First-principles data

We ran ωB97X-D3(BJ) on the gas-phase oxygen transfer Rh(CH2CHCH2)(CO)2 + N2O → RhO(CH2CHCH2)(CO)2 + N2 and found that its Hirshfeld charge of Rh in the first reactant is 0.16 e, its bond distance d(N–O) (reactant 2, reacting bond) is 1.18 Å, its Mayer bond index for the N-O bond that reacts in the second reactant is 1.74 and its q(N) (Hirshfeld, reacting atom of reactant 2) is 0.22 e.